Simulation summary

formula & case & theory & remark & result \\
\hline
amorphous InGaZnO$_{4}$ & O atom (neighbours Ga at 2.00 Å (which has 4 O), Zn at 2.08 Å (4 O), In at 2.09 Å (4 O), Zn at 2.14 Å (4 O); 3.72 Å from the defect) at interstitial H (charge -1; as H on metal; nearest metals Zn at 1.6 Å, Ga at 1.9 Å, Zn at 2.7 Å, Zn at 3.0 Å and Zn at 3.6 Å) & LAK on r2SCAN geometries & such values missed their lab check; a learned potential made the glass; usually not the lowest form at this charge & electric quadrupole coupling constant C_Q of the O-17 nucleus -2.53 MHz; EFG asymmetry parameter η 0.70 \\
clean Cu(111) & reaction [C2H3O2]* + MoCl5 → Cl* + [C2H3O2]MoCl4* at a full inhibitor layer of acetic acid (bound by AcOH → C2H3O2* + ½ H2; 6.7 per nm²), 1.48 nm² cell, gas at 10 Pa & transition-state theory on optB88-vdW//r2SCAN+rVV10 & not checked against measurements; a higher saddle may lie on the way; an unconfirmed saddle; the adsorbed precursor is ionized, so this holds only at about one per cell; with estimated vibrations & log10[k(400 °C)/s⁻¹] for the adsorbed precursor state reacting 3.4 \\
gas-phase reaction InMe2(NHiPr) → InHMe2 + HN=CMe2 & - & CCSD(T)//PBE0-D3(BJ) & not checked against measurements & 298 K reaction enthalpy 101.9 kJ mol⁻¹ \\
elementary step CHC* + O* → C2* + OH* on Ir(211) & - & harmonic transition-state theory on rev-vdW-DF2 & this method missed its lab check on barriers & 200 °C forward rate constant per site at unit coverages, log10(k/s⁻¹) -10.3; 300 °C forward rate constant per site at unit coverages, log10(k/s⁻¹) -6.2; 400 °C forward rate constant per site at unit coverages, log10(k/s⁻¹) -3.3; 300 °C reverse rate constant per site at unit coverages, log10(k/s⁻¹) -2.2 \\
polar orthorhombic (Pca21) ZrO2 with Mg on 3.12% of the cation sites and Ta on 6.25% of the cation sites & stress-free, one quasi-random Zr29Ta2MgO64 cell & HSE06 & not checked against measurements & average high-frequency dielectric constant ε$_{∞}$ 4.68 \\
amorphous SiO$_{2}$ with 4.1×10¹⁴ OH/cm² & reaction O-[C5H13O2Si]* + Hf(NEtMe)4 → O-Hf(NEtMe)3* + [C5H13O2Si]NEtMe (Hf(NEtMe)4 = tetrakis(ethylmethylamido)hafnium) at a full inhibitor layer of trimethoxy(propyl)silane (bound by Si(nPr)(OMe)3 + H* → SiC5H13O2* + CH4O; 2.8 per nm²), less one molecule per cell,, 1.45 nm² cell & r2SCAN+rVV10 & not checked against measurements; crowded by its periodic images; one patch of a glass that a learned potential made; the slab has a lower form & transition-state energy relative to the adsorbed state 2.30 eV \\
wurtzite-structure AlN containing 8.33 at.% beryllium and 8.33 at.% zirconium relative to total cations & stress-free, one quasi-random Al40Be4Zr4N48 cell, single domain & r2SCAN+rVV10 & this method missed its lab check & piezoelectric coefficient d$_{33}$ 8.7 pm/V; piezoelectric coefficient d$_{31}$ -3.4 pm/V; piezoelectric coefficient d$_{15}$ -2.7 pm/V; d33,f (clamped film, along c) 6.10 pm/V \\
isolated neutral Ru–Hg diatomic system & lowest electronic state found, relative to the separate atoms & scalar-relativistic LDA & not checked against measurements & E$_{int}$ at R = 2.6 Å -0.833 eV \\